DFT results

[the RPA on a reaction (on r2SCAN's orbitals)] SeIBr (Pna21): energy to liberate solid I (RPA) = -0.25 eV per I atom